Computed values

| Crystal | Space group | System | Functional | Result |
|---|---|---|---|---|
| Sc4GeS2 | No. 63 | element: H | r²SCAN | average binding energy of interstitial H 1.12 eV; ΔV/V_0 on H insertion 0.4 %; hydrogen uptake in atoms per formula unit 1; energy of the H-filled structure relative to competing phases 13 meV atom⁻¹ |
| CaPdSi | No. 14 | element: H | r²SCAN | average binding energy of interstitial H 0.02 eV; ΔV/V_0 on H insertion 0.1 %; hydrogen uptake in atoms per formula unit 1 |
| Mg2CdO3 | No. 164 | element: H | HSE06 | average binding energy of interstitial H 0.57 eV; ΔV/V_0 on H insertion 52.0 %; calculated energy gap E_g of the hydrogen-filled host 0.00 eV |
| Hf2TaC3 | No. 12 | element: H | r²SCAN | average binding energy of interstitial H -1.49 eV; ΔV/V_0 on H insertion 9.5 %; hydrogen uptake in atoms per formula unit 2 |
| Ti2NbO6 | No. 136 | element: H | r²SCAN | average binding energy of interstitial H -0.61 eV; ΔV/V_0 on H insertion 2.0 %; hydrogen uptake in atoms per formula unit 0.5 |
| GaTi4N3 | P63/mmc | element: H | r²SCAN | average binding energy of interstitial H -0.19 eV; ΔV/V_0 on H insertion 4.6 %; hydrogen uptake in atoms per formula unit 2 |
| HfAg | No. 129 | element: H | r²SCAN | average binding energy of interstitial H 0.48 eV; ΔV/V_0 on H insertion 5.6 %; hydrogen uptake in atoms per formula unit 1 |